First-principles data

r2SCAN+rVV10 gives Na₂YSbSe₄ (P2/m, monoclinic) an yttrium 4d occupation number per atom of 1.8, an antimony 5s occupation number per atom of 2.0, a centroid of the occupied Sb 5s PDOS (E_VBM = 0) of -8.02 eV, an antimony 5p occupation number per atom of 2.3, a selenium 4p occupation number per atom of 4.8 and a centroid of the occupied Se 4p PDOS (E_VBM = 0) of -2.30 eV.
r2SCAN+rVV10 gives Rb₃LaY₂Te₆ (C2/m, monoclinic) a tellurium 5s occupation number per atom of 1.7, a centroid of the occupied Te 5s PDOS (E_VBM = 0) of -9.85 eV, a tellurium 5p occupation number per atom of 4.8 and a centroid of the occupied Te 5p PDOS (E_VBM = 0) of -1.48 eV.